AlH3(N(CH3)3) adsorbed on the Ru(0001) surface; rev-vdW-DF2; zero-point energy change on adsorption: 0.05 eV; net Bader charge on the adsorbate: 0.79 e; work function change on adsorption (one adsorbate per 1.02 nm²): -2.37 eV; highest harmonic wavenumber of the adsorbate: 3044 cm-1
first transition state in the aqueous cleavage of the Si-Si bond of Si(SiH3)F2-SiH3 (a cluster model of silicon) by HF, 3 further explicit waters, etchant at 1 mol/L, associative path; at this point: Si-F forms and H transfer; ωB97M-V/SMD//B3LYP-D4; Si-Si Wiberg bond order (bond to the leaving group): 0.94; intrinsic atomic orbital charge on the central Si: 1.15 e; intrinsic atomic orbital charge on the leaving Si: 0.37 e; Si-F Wiberg bond order (forming bond): 0.11
anatase polymorph of TiO2 with 2 In and 2 Ta incorporated substitutionally at Ti sites for every 8 formula units, lowest arrangement found, stress-free; r2SCAN+rVV10 (remark: this method missed its lab check; these methods wrongly put other TiO2 phases below rutile); energy relative to the rutile phase: 47.6 meV per formula unit
β-Si3N4 (space group P63/m), Ge on Si's site next to interstitial H, charge +1, C1 symmetry, local vibrational mode: the highest of 4, mainly a stretch of N-H; DFT (r2SCAN) (remark: rough, as the stretch pulls hard on its neighbours); harmonic wavenumber: 2484 cm-1; harmonic wavenumber (D in place of the defect's H): 1824 cm-1; harmonic wavenumber (¹⁵N in place of ¹⁴N at an N 1.07 Å from the defect's H): 2478 cm-1
a free-standing (100) film of 8 cation layers cut from polar orthorhombic (Pca21) Hf0.5Zr0.5O2, polar axis c, Hf and Zr in alternate planes, in-plane lattice relaxed, with areas as cut, bare, faces named by its polarization as cut; r2SCAN+rVV10 (remark: this method missed its lab check; the film left that phase as it relaxed, and what it became depends on the search); change from the bulk in the spacing between cation layers 1 and 2 (counted from the polarization's positive face): -6.2 %; change from the bulk in the spacing between cation layers 2 and 3 (counted from the polarization's positive face): 4.2 %; change from the bulk in the spacing between cation layers 3 and 4 (counted from the polarization's positive face): -6.8 %; change from the bulk in the spacing between cation layers 4 and 5 (counted from the polarization's positive face): 3.8 %; change from the bulk in the spacing between cation layers 5 and 6 (counted from the polarization's positive face): -6.8 %; change from the bulk in the spacing between cation layers 6 and 7 (counted from the polarization's positive face): 4.2 %
the reaction Co(PF3)* → Co* + PF3* on Al/Co-terminated CoAl(110); rev-vdW-DF2 (remark: this method missed its lab check; the saddle has no imaginary mode on a rigid slab; an earlier saddle may be higher; the saddle is mainly another motion than the bond's breaking); activation barrier from the adsorbed reactant: 0.01 eV
one Li atom on free-standing pristine monolayer 1H-NbS2; r2SCAN+rVV10 on rev-vdW-DF2 geometries (remark: not checked against measurements; noisy, as this method makes the sheet falsely magnetic); barrier to pass through the sheet from where it lands: 4.65 eV
InGaZnO4 (amorphous, low density, 5.53 g/cm³), Zn atom (bonded to 4 O; to 5 O without the defect; 3.98 Å from the defect) at an O vacancy holding one H (charge +1; as H on metal; the missing O was bonded to 1 Ga and 2 Zn; nearest metals Ga at 1.7 Å, Zn at 1.8 Å, Zn at 2.4 Å, Zn at 3.3 Å and Zn at 3.4 Å); DFT (r2SCAN) (remark: not checked against measurements; a learned potential made the glass; without the cell's charged background, about 0.2 eV higher per unit of positive charge; with the core hole its sign may differ); initial-state Zn 1s binding-energy shift (relative to its element's mean in the defect-free film): 0.27 eV; initial-state Zn 1s binding-energy shift (relative to the same atom without the defect): 0.16 eV
ZnO, Mg-vacancy pair (Mg_Zn–Vac_Zn), charge 0, spin 1, about C1 symmetry, nucleus: Zn with 4 O at 1.93 to 2.01 Å, 3.97 Å from the atom with the most spin; PBEsol on HSE06 geometries; quadrupole coupling eQVzz/h of ⁶⁷Zn: 8.56 MHz; net spin on the atom (in its Voronoi cell): 0.019 electrons
gaseous Hf(NMe2)4(SMe2); PBE0-D3(BJ); dipole moment: 3.04 D; HOMO energy: -5.23 eV; calculated HOMO-LUMO gap: 4.88 eV; zero-point energy: 1055.6 kJ/mol; standard entropy at 298 K: 730 J/(mol K); harmonic wavenumber of the strongest infrared band: 2951 cm-1
clean Au(111) single-crystal surface, ordered monolayer of the thiol C6HF5S (R-SH → RS* + ½ H2, R = pentafluorophenyl), 3.92 molecules per nm², 2 per cell; rev-vdW-DF2 (remark: without the metal adatoms that real thiolates bind; without the herringbone reconstruction); mean number of bonds to the surface: 2.5 per molecule; mean bond length from the molecule's S to the surface's Au: 2.57 Å
B3 AlP, As replacing Al, charge +2, no free-carrier scattering, 1e20 defects/cm³; r2SCAN + T-matrix and Boltzmann transport (remark: this method missed its lab check on dopants that give free carriers; the defect's scattering is probably a little low); mean phonon-defect scattering rate (1 THz): 0.13 ns⁻¹; mean phonon-defect scattering rate (1.5 THz): 0.81 ns⁻¹; mean phonon-defect scattering rate (2 THz): 3.2 ns⁻¹; mean phonon-defect scattering rate (3 THz): 30 ns⁻¹; mean phonon-defect scattering rate (4 THz): 74 ns⁻¹; mean phonon-defect scattering rate (6 THz): 45 ns⁻¹